Computed values

Crystal; Space group; Functional; Magnetic moment per atom [μB per atom]
LiMg2AlTe4; I-4, #82; HSEsol; 0.00